Simulation summary

Crystal, Space group, Method, Remark, Energy of mixing from NbSeS and NbTeS in the R3m structure [meV/atom]
Nb₄Te₃SeS₄, No. 6, HSE06+D3(BJ), doubtful: it includes the strain energy of another functional's geometry, -6.890
Nb2TeSeS2, Pm, SCAN+rVV10, doubtful: it includes the strain energy of another functional's geometry, -8.181